{"formula": "Hf8Ta4C7N4", "sg": "P3m1", "xc": "r2SCAN", "shear modulus [GPa]": 176, "elastic modulus (E) [GPa]": 434}
{"formula": "MnRu2 intermetallic", "sg": "Cmcm", "xc": "r2SCAN", "shear modulus [GPa]": 119, "elastic modulus (E) [GPa]": 302}
{"formula": "yttrium thorium cobalt carbide YThCoC2", "sg": "I4mm", "xc": "r2SCAN", "shear modulus [GPa]": 66, "elastic modulus (E) [GPa]": 167}
{"formula": "vanadium iron carbide V2Fe2C", "sg": "P4/nmm", "xc": "r2SCAN", "shear modulus [GPa]": 122, "elastic modulus (E) [GPa]": 300}
{"formula": "Ca2ScSbO6", "sg": "P21/c", "xc": "r2SCAN", "shear modulus [GPa]": 95, "elastic modulus (E) [GPa]": 239}
{"formula": "chalcopyrite copper aluminum diselenide", "xc": "r²SCAN+rVV10", "shear modulus [GPa]": 31, "elastic modulus (E) [GPa]": 82}
{"formula": "lacunar spinel GaV4S8", "sg": "F-43m", "xc": "r2SCAN", "shear modulus [GPa]": 51, "elastic modulus (E) [GPa]": 126}
{"formula": "CuNiF8", "sg": "C2/c", "xc": "r2SCAN", "shear modulus [GPa]": 31, "elastic modulus (E) [GPa]": 77}
{"formula": "V4CP2", "sg": "P-62m", "xc": "r2SCAN", "shear modulus [GPa]": 130, "elastic modulus (E) [GPa]": 326}
{"formula": "molybdenum iron aluminum silicide MoFe3Al6Si2", "sg": "P4/nmm", "xc": "PBEsol", "shear modulus [GPa]": 114.6, "elastic modulus (E) [GPa]": 281}
{"formula": "bismuth (Bi)", "sg": "I4_1/amd", "xc": "PBEsol", "shear modulus [GPa]": 16, "elastic modulus (E) [GPa]": 44, "observed": "Bi (R-3m): Young's modulus = 31.38 GPa; Bi (rhombohedral, R-3m): shear modulus = 12.4 GPa"}
{"formula": "FeInO3", "sg": "Pna21", "xc": "r2SCAN", "shear modulus [GPa]": 43, "elastic modulus (E) [GPa]": 117}